2H-MoTe2 (P63/mmc), -0.75% biaxial strain in the (0001) plane / rev-vdW-DF2 / εzz (z normal to the (0001) plane): 0.383 %
ZrPt3Se5Te3 (P3m1), +2% biaxial strain in the (0001) plane / PBE+D3(BJ) / εzz (z normal to the (0001) plane): -2.159 %
Bi2Te3 (R-3m), +1% biaxial strain in the (0001) plane / PBE+D3(BJ) / εzz (z normal to the (0001) plane): -1.060 %
Ga2AlP2As (P3m1, no. 156), -1.2% equibiaxial strain in (0001) / GGA-PBE / εzz (z normal to the (0001) plane): 0.543 %
ScGeSbTe4 (R3m, no. 160), +2% equibiaxial strain in (0001) / r2SCAN+rVV10 / εzz (z normal to the (0001) plane): -1.994 %
CdI2-type HfS2, +0.8% equibiaxial strain in (0001) / PBE+D3(BJ) / εzz (z normal to the (0001) plane): -0.307 %
Cd2HgS2Se (P3m1), +1.6% biaxial strain in the (0001) plane / GGA-PBE / εzz (z normal to the (0001) plane): -1.307 %
alpha-berlinite (AlPO4), -2% equibiaxial strain in (0001) / GGA-PBE / εzz (z normal to the (0001) plane): 0.624 %
ScAlGa2N4 (R3m, no. 160), -0.8% equibiaxial strain in (0001) / GGA-PBE / εzz (z normal to the (0001) plane): 0.264 %
SnSiGe2 (R3m, no. 160), +2% equibiaxial strain in (0001) / GGA-PBE / εzz (z normal to the (0001) plane): -0.773 %
Hf2W2AlC3 (P-3m1, no. 164), +3% equibiaxial strain in (0001) / r²SCAN / εzz (z normal to the (0001) plane): -2.007 %
TiMoN2 (P-3m1, no. 164), +1% equibiaxial strain in (0001) / GGA-PBE / εzz (z normal to the (0001) plane): -0.460 %
WMoS2Te2 (P3m1), +1.5% biaxial strain in the (0001) plane / PBE+D3(BJ) / εzz (z normal to the (0001) plane): -0.554 %
LuBiAl2O6 (R3, no. 146), +2.4% equibiaxial strain in (0001) / GGA-PBE / εzz (z normal to the (0001) plane): -1.302 %
Ge5Si3 (P3m1, no. 156), -1.2% equibiaxial strain in (0001) / r²SCAN / εzz (z normal to the (0001) plane): 0.385 %
Sc2H3P3O9 (P63/m), +1.5% biaxial strain in the (0001) plane / GGA-PBE / εzz (z normal to the (0001) plane): -0.302 %
Al4Se3S (P3m1, no. 156), +3% equibiaxial strain in (0001) / PBE+D3(BJ) / εzz (z normal to the (0001) plane): -1.711 %
Sn4GeSi3 (R3m, no. 160), -0.5% equibiaxial strain in (0001) / GGA-PBEsol / εzz (z normal to the (0001) plane): 0.343 %
Ni3CuAl4 (R-3m, no. 166), +2% equibiaxial strain in (0001) / GGA-PBEsol / εzz (z normal to the (0001) plane): -0.872 %
GeBiSbS4 (R3m), +1% biaxial strain in the (0001) plane / rev-vdW-DF2 / εzz (z normal to the (0001) plane): -1.101 %
ScInGa2O6 (R3), -0.75% biaxial strain in the (0001) plane / r²SCAN / εzz (z normal to the (0001) plane): 0.648 %
PtNi3Ga4 (R3), +1% biaxial strain in the (0001) plane / GGA-PBE / εzz (z normal to the (0001) plane): -0.997 %
CdTiPAs (R3m), +1% biaxial strain in the (0001) plane / GGA-PBEsol / εzz (z normal to the (0001) plane): -1.573 %
2H-GaSb, +1% equibiaxial strain in (0001) / GGA-PBEsol / εzz (z normal to the (0001) plane): -0.406 %